DFT results

Calculations on a Pb monomer on Rh(100) with r2SCAN+rVV10 (remark: the program warned about an electronic state) yield a shortest adatom–Rh bond length at the saddle point of the hop with the lowest activation energy of 2.65 Å, a height h at the TS of the most favorable hop, above the top atom of the clean surface of 2.26 Å, a net Bader charge at the saddle point of the lowest-energy hopping path of 0.53 e and an absolute Hirshfeld spin moment of the adatom at the saddle point of the easiest hop of 0.00 μB.